Simulation summary

| Crystal | Space group | Functional | C44 [GPa] | ν_H | Longitudinal acoustic velocity (polycrystalline average) [km s⁻¹] | Aggregate shear-wave velocity V_S [km s⁻¹] | Θ_D (elastic) [K] |
|---|---|---|---|---|---|---|---|
| As2W | P63/mmc, no. 194 | AM05 | 60.11 | 0.309 | 4.380 | 2.303 | 288.6 |